First-principles data

formula & space group & case & functional & E_surf [J/m²] & measured \\
\hline
Rb4CdBr6 & R-3c & (01-12) surface, ending in half a plane of Rb over Br & r²SCAN+rVV10 & 0.30 & - \\
LaGaTeO6 & No. 163 & (10-10) surface plane, terminated by Ga (out of GaTe), with half a plane of O, half a plane of O, Te (out of GaTe) and La2O4 beneath & r²SCAN & 1.10 & - \\
Bi & C2/m & (110) surface, ending in Bi over Bi & r²SCAN+rVV10 & 0.46 & Bi (phase not stated): mean surface energy = 0.55 J/m² (523 K, approximate value) \\
Co2MnSn & No. 225 & (111) surface plane, terminated by half a plane of Mn, with Co beneath & r²SCAN & 2.20 & - \\
BaMoF6 & P-1 & (10-1) surface, ending in F over F, F and BaMo & r²SCAN+U & 0.26 & - \\
ReO2F3 & No. 14 & (10-4) surface plane, terminated by O0.5F0.5 (out of ReO2F2), with Re0.5O0.5F0.5 (out of ReO2F2), half a plane of F, half a plane of F, Re0.5O1.5F1.5 (out of ReO2F2), ReO1.5F1.5 (out of ReO2F2) and F beneath & r²SCAN+rVV10 & 0.17 & - \\
BiF3 & Pnma & (011) surface, ending in F over Bi & r²SCAN & 0.42 & - \\
Sr2Ga2S5 & No. 61 & (001) surface plane, terminated by half a plane of Sr, with half a plane of Sr and S beneath & r²SCAN & 0.65 & - \\
Y2CS & No. 166 & (10-14) surface plane, Y-terminated, with CS beneath & r²SCAN & 0.90 & - \\
Ti3NiAl2N & No. 227 & (100) surface plane, terminated by half a plane of Ti, with Ti beneath & r²SCAN & 2.70 & - \\
Sc3Ir4Zn & No. 123 & (110) surface plane, Sc3Ir4Zn-terminated, with Sc3Ir4Zn beneath & r²SCAN & 2.06 & - \\
B6C & No. 166 & (10-14) surface plane, B-terminated, with 2 B beneath & r²SCAN & 2.71 & - \\
bcc Cr & - & (211) surface plane, Cr-terminated, with Cr beneath & r²SCAN & 2.94 & Cr (Im-3m): mean surface energy = 2.3 J/m² (solid at melting point) \\
hexagonal MnNiGe & - & (10-10) surface plane, NiGe-terminated, with 2 Mn beneath & r²SCAN & 1.76 & - \\
NiPt & No. 166 & (10-11) surface plane, terminated by half a plane of Ni, with Pt beneath & r²SCAN & 2.29 & - \\
IrAl4Ge & No. 141 & (112) surface plane, Al-terminated, with Al and IrGe beneath & r²SCAN & 1.18 & - \\
ScPd2Ga & Fm-3m & (111) surface, ending in half a plane of Ga over Pd & r²SCAN & 1.58 & - \\
LiRhF6 & No. 148 & (10-14) surface plane, F-terminated, with F beneath & r²SCAN & 0.21 & - \\
Ca3SnS4 & P4/mmm & (001) surface, ending in half a plane of SnS over CaS & r²SCAN & 0.37 & - \\
Ba2ZnSb2 & Ibam & (110) surface, ending in Ba over Sb & r²SCAN+rVV10 & 0.56 & - \\
Rh2Al9 & No. 14 & (111) surface plane, Al-terminated, with Al and 2 Al beneath & r²SCAN & 1.26 & - \\
TbCo3B2 & No. 191 & (11-20) surface plane, terminated by half a plane of Co, with TbCoB2 beneath & r²SCAN & 2.82 & - \\
CaMgB14 & No. 74 & (010) surface plane, terminated by half a plane of CaMg, with B beneath & r²SCAN & 2.44 & - \\
C2H16N4O18P2U2 & No. 2 & (01-1) surface plane, O-terminated, with OHN beneath & r²SCAN+rVV10 & 0.17 & - \\